Calculated properties

amorphous InGaZnO4, O atom (bonded to 2 In, 1 Ga and 1 Zn at 1.86 to 2.33 Å), defect-free, quenched sample 2 | LAK on r²SCAN geometries (remark: such values missed their lab check; a learned potential made the glass) | ¹⁷O NMR quadrupolar coupling parameter C_Q 1.58 MHz